AlMe3 adsorbed on bare Pd(111), coverage 0.95 per nm², intact by r2SCAN+rVV10 (remark: this method missed its lab check; partly dissociated, with a bond stretched by over 18%; counts from the monomer, though the vapour can be largely dimers) -> adsorption energy, negative when adsorption is favourable -2.38 eV